First-principles data

formula, system, method, remark, defect level (+2/+1) above EV of 4H-SiC [eV], defect level (+1/0) above EV of 4H-SiC [eV]
near-interface O vacancy in SiO2/4H-SiC(1-100), "z = 4.4 Å into a-SiO2 (z = 0 at interface 1), bonding neighbors: 2 Si", HISS, one site in one model; a metastable level in HSE06; the same calculation in HSE06 missed its lab check, 1.53, 0.41